{"formula": "low-density amorphous InGaZnO4 (4.75 g/cm³)", "case": "In atom (neighbours O at 2.09, 2.10, 2.12 and 2.40 Å; nearest metal Ga at 3.17 Å; 2.31 Å from the defect) with the most spin in its sphere at an O vacancy (charge +1; the missing O was bonded to 3 In; nearest metals In at 2.2 Å, In at 2.3 Å, In at 3.0 Å, Zn at 3.2 Å and In at 3.7 Å)", "xc": "DFT (r2SCAN)", "remark": "not checked against measurements; a learned potential made the glass; this method's Ga and In couplings were 30 to 70% too small in two measured radicals; the isotropic part lacks core polarization; this form is never the stable one in HSE06", "¹¹⁵In isotropic hyperfine coupling constant [MHz]": 1983, "A_min(¹¹⁵In) (hyperfine principal value of smallest magnitude) [MHz]": 1945, "A_mid(¹¹⁵In) (hyperfine principal value of intermediate magnitude) [MHz]": 1950, "¹¹⁵In hyperfine coupling tensor principal component (largest in magnitude) [MHz]": 2053}